Calculated properties

Compound & Case & Theory & Remark & Result \\
\hline
the reaction MoF6* + Al* → MoF5* + AlF* on Mo(110) & - & harmonic transition-state theory on optB88-vdW//rev-vdW-DF2 & the same calculation in rev-vdW-DF2 missed its lab check on barriers; an adsorbed state has a lower form, perhaps behind a barrier; the barrier may be too low, as DFT didn't follow the whole path & log10 of the forward rate constant in site⁻¹ s⁻¹ at 200 °C and unit coverages 10.7; log10 of the forward rate constant in site⁻¹ s⁻¹ at 300 °C and unit coverages 11.1; log10 of the forward rate constant in site⁻¹ s⁻¹ at 400 °C and unit coverages 11.3 \\
an O vacancy near the interface of SiO2 on the polar faces of GaN & 6.1 Å into the amorphous SiO2 from interface 1, the Ga face, (0001), of GaN against SiO2, total charge 0, reaction: Si-Si + H2O → Si-OH + H-Si & r²SCAN + harmonic transition-state theory & one path at one site in one model; may include a change elsewhere in the stack; only H's modes are counted, with one too many at the saddle; no tunnelling; not checked against measurements & H/D KIE for the forward step at 125 °C 1.5; H/D KIE for the forward step at 400 °C 1.2; k$_{H}$/k$_{D}$ for the reverse reaction at 125 °C 0.7; k$_{H}$/k$_{D}$ for the reverse reaction at 400 °C 0.8 \\
reaction CClBrI$_{2}$(g) → CClBrI(g) + I(g) & - & ωB97M-V//ωB97X-D3(BJ) & not checked against measurements & bond dissociation energy (BDE) at 0 K 1.57 eV \\
Sc–Os pair (neutral atoms, isolated) & lowest-energy state found, separate α and β spatial orbitals & scalar-relativistic r²SCAN & - & N$_{α}$ − N$_{β}$ at R = 0.3 Å 3; N$_{α}$ − N$_{β}$ at R = 0.35 Å 1; N$_{α}$ − N$_{β}$ at R = 0.4 Å 1; N$_{α}$ − N$_{β}$ at R = 0.45 Å 1; N$_{α}$ − N$_{β}$ at R = 0.5 Å 1; N$_{α}$ − N$_{β}$ at R = 0.6 Å 1 \\